DFT results

Compound & Symmetry & System & Theory & Result & lab value \\
\hline
Ca1 Hf1 O8 Sr5 & Immm & - & DFT-LDA & mean electron mass 0.45 m_e & - \\
Al2 Ga1 La1 Pd1 & - & (100) slab, about 9 Å thick ({100} on the underlying tetragonal axes), with Si for the outermost Al & HSE06 hybrid DFT & calculated band gap 0.0 eV & - \\
As1 Ni2 O6 Sc1 & R3 & neutral $\mathrm{V_{Ni}}$ (site 1 of 2), 40-atom cell & PBEsol+SOC & net spin moment of the cell 3.958 μB; largest spin moment on one atom 1.422 μB; largest orbital moment on one atom, in size 0.120 μB & - \\
rutile TiO2 & P42/mnm & (110) surface, 9.8 Å film & DFT (PBEsol) & calculated band gap 1.4 eV & bulk TiO2 (rutile, P42/mnm): band gap 3.0 eV (direct) \\
C2 Ta1 Ti1 & P2/m & - & DFT (PBEsol) & density of states within about 0.4 eV of the Fermi level 0.288 states/eV per atom & - \\
stannite Cu2HgGeS4 & I-42m & - & r2SCAN meta-GGA & lattice constant a 5.507 Å; lattice constant c 10.49 Å; density 5.515 g/cm³; mean distance to the nearest neighbour 2.304 Å; shortest distance between two atoms 2.254 Å & a = 5.487, c = 10.543 Å (stannite, 300 K), density 5.5339 g/cm³ (low-temperature tetragonal, calculated from X-ray cell) \\
Al3 As3 Ga5 P5 & P1 & neutral $\mathrm{V_{Ga}}$ (site 1 of 5), 32-atom cell, from the pure elements & DFT (PBEsol) & defect formation energy 2.9 eV & - \\
CsCl-type cobalt monosilicide & Pm$\bar{3}$m & $\mathrm{Zn_{Co}}$, 6.25% Zn & r2SCAN meta-GGA & density of states within about 0.4 eV of the Fermi level 0.537 states/eV per atom; spin polarisation near the Fermi level -58.92 %; net spin moment of the cell 12.15 μB; largest spin moment on one atom 0.924 μB & - \\